First-principles data

At the HISS level, interstitial O atom in the vicinity of the a-HfO2/a-Al2O3 interface (distance to interface 1 = 1.5 Å, in a-Al2O3, CN(O) = 2 at q = +2, CN(Al) = 2 and CN(Hf) = 1 at q = -2) (remark: one site in one model; the glass itself may hold the carrier; the same calculation in HSE06 missed its lab check) shows a (+2/0) charge transition level above the VBM of amorphous HfO2 of 0.51 eV.
At the ωB97M-V//ωB97X-D3(BJ) level, gaseous Ni(Me-amd)2⁺ (doublet, cation of: bis(N,N'-dimethylacetamidinato)nickel) shows a quartet-state electronic energy with respect to the doublet state of 0.56 eV.
At the HSE06 (relaxed in HSE06) level, interstitial oxygen in amorphous InGaZnO4 (at a site where it rests at charge 0 as a peroxide ion, with O bonded to Ga at 1.98 Å, Zn at 2.23 Å, In at 2.25 Å, and O bonded to Ga at 1.97 Å, Zn at 2.43 Å, Fermi level at the conduction band minimum, against ½O2) (remark: a learned potential made the glass; not checked against measurements, and a related check on crystals missed; one site in one model) shows a formation energy of the defect in the -1 charge state of -0.13 eV.
According to rev-vdW-DF2, AP-stacked bilayer SnS2 along the sliding path from AbC AcB to AbC BaC (biaxial strain ε = +4%, site order: bottom to top, uppercase = anion) (remark: not checked against measurements) has a peak shear stress between the layers of 473 MPa.
At the HSE06 ΔSCF on r2SCAN+rVV10 geometries level, an S atom (bonded to H and C, and to Zn of the surface) of intact adsorbed EtSH on bare zinc-blende ZnS(110) (adsorbed at a surface density of 0.82 × 10¹⁴ per cm²) (remark: its lab check passed, but had no case like this) shows an EB(S 2p3/2) (adsorbate-free surface E_vac = 0, calibrated to one experimental line) of 169.17 eV and an EB(S 2p3/2) − EB(substrate S 2p3/2) of 2.12 eV.
According to PBEsol on r2SCAN geometries, interstitially incorporated Y in amorphous Pd80Si20 (starting positions at the largest voids, after relaxation, mean over sites) (remark: the same calculation in r2SCAN missed its lab check; a learned potential made the glass; single hops understate the barrier to diffusion) has a lowest hopping barrier (single jump) of 1.03 eV.
According to r2SCAN ΔSCF on r2SCAN+rVV10 geometries, a Br atom (bonded to Si, and to Ru of the surface; one of 3 alike) of intact adsorbed SiBr4 on Ru(0001), with a quarter layer of O in hcp hollows (2×2) (coverage 0.99 per nm²) (remark: its lab check passed, but had no case like this; at best metastable, as a reacted form is lower) has a Br 3d5/2 core-level binding energy relative to EF (calibrated against one experimental peak) of 69.29 eV.
According to PBEsol ΔSCF on r2SCAN+rVV10 geometries, a Si atom (bonded to H and 3 N) of intact adsorbed SiH(NMe2)3 on clean C54-TiSi2(001) (adsorbed at a surface density of 0.64 × 10¹⁴ per cm²) (remark: not checked against measurements; the thin slab distorts; the surface is metastable, as it has a lower form; the hole is probably overscreened in this small cell) has a core-level Si 2p3/2 binding-energy shift (relative to Si bonded to H and 3 N in gaseous SiH(NMe2)3, after adding the adsorbate-free surface's work function) of -0.42 eV.